Calculated properties

| Compound | Space group | Method | Remark | Result | measured |
|---|---|---|---|---|---|
| monoclinic AsTeS3 | P21/c, monoclinic | r2SCAN+rVV10 | has imaginary modes; may be too low, without LO-TO splitting | highest phonon frequency 368 cm-1 | - |
| orthorhombic MnTi2O5 | Cmcm, orthorhombic | r2SCAN+U | - | highest phonon frequency 831 cm-1; highest longitudinal phonon frequency at gamma 831 cm-1; mean phonon frequency 370 cm-1; Debye temperature of the mean phonon frequency 709 K; widest phonon gap 0 cm-1; zero point energy 68.7 meV/atom | - |
| orthorhombic Zn2AlO2N | Cmc21, orthorhombic | DFT (r2SCAN) | - | highest phonon frequency 852 cm-1; highest longitudinal phonon frequency at gamma 852 cm-1; mean phonon frequency 391 cm-1; Debye temperature of the mean phonon frequency 750 K; widest phonon gap 41 cm-1; zero point energy 72.7 meV/atom | - |
| orthorhombic Zr4N | Cmce, orthorhombic | DFT (r2SCAN) | - | highest phonon frequency 535 cm-1; mean phonon frequency 227 cm-1; Debye temperature of the mean phonon frequency 435 K; widest phonon gap 183 cm-1; zero point energy 42.1 meV/atom; isochoric specific heat at 298 K 0.292 J/(g K) | - |
| rhombohedral TlHoSe2 | R-3m, rhombohedral | r2SCAN+rVV10 | - | highest phonon frequency 201 cm-1; highest longitudinal phonon frequency at gamma 201 cm-1; mean phonon frequency 102 cm-1; Debye temperature of the mean phonon frequency 196 K; widest phonon gap 7 cm-1; zero point energy 19.0 meV/atom | - |
| AgCuIn2Te4 | I-42m | r2SCAN+rVV10 | may be too low, without LO-TO splitting | highest phonon frequency 190 cm-1 | - |
| monoclinic KLaSiSe4 | P21, monoclinic | r2SCAN+rVV10 | - | highest phonon frequency 475 cm-1; highest longitudinal phonon frequency at gamma 473 cm-1; mean phonon frequency 158 cm-1; Debye temperature of the mean phonon frequency 303 K; widest phonon gap 174 cm-1; zero point energy 29.3 meV/atom | - |
| NiMnS4 | C2/m | r2SCAN+rVV10 | may be too low, without LO-TO splitting | highest phonon frequency 383 cm-1 | - |
| Cs2Mo3O10 | C2/c | DFT (r2SCAN) | - | highest phonon frequency 983 cm-1; mean phonon frequency 353 cm-1; Debye temperature of the mean phonon frequency 676 K; widest phonon gap 127 cm-1; zero point energy 65.6 meV/atom; isochoric specific heat at 298 K 0.398 J/(g K) | - |
| tetragonal CaWO4 | - | DFT (r2SCAN) | - | highest phonon frequency 929 cm-1; mean phonon frequency 375 cm-1; Debye temperature of the mean phonon frequency 719 K; widest phonon gap 325 cm-1; zero point energy 69.7 meV/atom; isochoric specific heat at 298 K 0.389 J/(g K) | Debye temperature = 355 K |
| orthorhombic CaV4O10 | Pmm2, orthorhombic | r2SCAN+U | - | highest phonon frequency 1099 cm-1; highest longitudinal phonon frequency at gamma 1088 cm-1; mean phonon frequency 407 cm-1; Debye temperature of the mean phonon frequency 780 K; widest phonon gap 45 cm-1; zero point energy 75.6 meV/atom | - |
| cubic Mg3CdSe4 | P-43m, cubic | r2SCAN+rVV10 | - | highest phonon frequency 333 cm-1; highest longitudinal phonon frequency at gamma 333 cm-1; mean phonon frequency 176 cm-1; Debye temperature of the mean phonon frequency 337 K; widest phonon gap 70 cm-1; zero point energy 32.7 meV/atom | - |
| monoclinic Li2BeH4 | P21/c, monoclinic | DFT (r2SCAN) | - | highest phonon frequency 1818 cm-1; highest longitudinal phonon frequency at gamma 1818 cm-1; mean phonon frequency 773 cm-1; Debye temperature of the mean phonon frequency 1484 K; widest phonon gap 477 cm-1; zero point energy 143.8 meV/atom | - |
| Mg(HSO4)2 | P21/c | DFT (r2SCAN) | - | highest phonon frequency 3358 cm-1; highest longitudinal phonon frequency at gamma 3358 cm-1; mean phonon frequency 701 cm-1; Debye temperature of the mean phonon frequency 1344 K; widest phonon gap 1905 cm-1; zero point energy 130.3 meV/atom | - |
| orthorhombic Sr3AlSb3 | Cmce, orthorhombic | r2SCAN+rVV10 | - | highest phonon frequency 308 cm-1; highest longitudinal phonon frequency at gamma 308 cm-1; mean phonon frequency 123 cm-1; Debye temperature of the mean phonon frequency 236 K; widest phonon gap 107 cm-1; zero point energy 22.9 meV/atom | - |
| monoclinic Ca6S5 | C2/m, monoclinic | r2SCAN+rVV10 | - | highest phonon frequency 325 cm-1; highest longitudinal phonon frequency at gamma 325 cm-1; mean phonon frequency 197 cm-1; Debye temperature of the mean phonon frequency 377 K; widest phonon gap 0 cm-1; zero point energy 36.6 meV/atom | - |